## Cs$_2$TcP$_2$O$_8$ (P$\bar{3}$)
r2SCAN results
formation energy: -2.26 eV per atom